Within a mean-field microkinetic model on RPBE//rev-vdW-DF2 (worse than guessing on published processes), the EBCHDRu/(CH3)3CNH2 thermal ALD process for Ru on Ru(0001) (doses: 10 Pa for 2 s then 100 Pa for 10 s, with 5 s purges, PhEt: ethylbenzene, chd: 1,3-cyclohexadiene) (remark: this model missed its lab check; the model has no sink for the precursor's carbon, so any that stays limits growth; no growth of Ru, with solid C favoured; that may be false, as this functional puts deposition too far uphill) is found to have a net Ru deposition per ALD cycle at 300 °C of 0.00 atoms/nm² and a net Ru deposition per ALD cycle at 400 °C of 0.00 atoms/nm².